Sn$_{4}$PbGeSe$_{6}$ in C2/m, no. 12; r2SCAN; Se-site bond length averaged over the 6 nearest neighbours 2.997 Å
Sn$_{3}$Ge$_{4}$Se$_{7}$ in C2/m, no. 12; PBE; Se-site bond length averaged over the 6 nearest neighbours 2.918 Å